First-principles data

Calculations on the point defect Y_Sc (site 2 of 2) in Sc₈GeAs₅ (I4̄) (1 out of 16) with HSE06 hybrid DFT yield an electronic density of states near the Fermi level (within about 0.4 eV) of 0.755 states/eV per atom.